Simulation summary

## CuGaTeS (space group Cc), hydrogen interstitial defect (H(i)), in the growth that favours it most
r2SCAN with HSE06 band edges results
remark: further charges may be stable
formation energy with Fermi level at valence band top (charge +1): 1.11 eV
formation energy with Fermi level at valence band top (charge 0): 2.08 eV
formation energy with Fermi level at valence band top (charge -1): 2.85 eV

## K2NiF4-type Ca2GeO4, germanium vacancy defect (VGe), in the growth that favours it most
r2SCAN with HSE06 band edges results
formation energy with Fermi level at valence band top (charge +2): 3.11 eV
formation energy with Fermi level at valence band top (charge +1): 4.15 eV
formation energy with Fermi level at valence band top (charge -1): 6.49 eV
formation energy with Fermi level at valence band top (charge -3): 9.68 eV
formation energy with Fermi level at valence band top (charge -4): 12.14 eV

## ZnGa4As4S (space group R3m), antisite gallium on the zinc sublattice (GaZn), in the growth that favours it most
r2SCAN with HSE06 band edges results
remark: further charges may be stable
formation energy with Fermi level at valence band top (charge +1): -0.25 eV
formation energy with Fermi level at valence band top (charge -1): 2.17 eV

## RbMgAsI6 (space group P312), hydrogen interstitial defect (H(i)), in the growth that favours it most
r2SCAN+rVV10 with HSE06 band edges results
formation energy with Fermi level at valence band top (charge +1): 0.13 eV
formation energy with Fermi level at valence band top (charge 0): 1.31 eV
formation energy with Fermi level at valence band top (charge -1): 2.77 eV